With PET-OMat-S (machine-learned potential), we obtain for Co₃Ni₂Si₁₀ (R3̄m) (-3% uniaxial strain along [1-100], other dimensions held) a strain energy of 10.00 meV atom⁻¹ and a uniaxial tensile stress (negative in compression) of -8.572 GPa.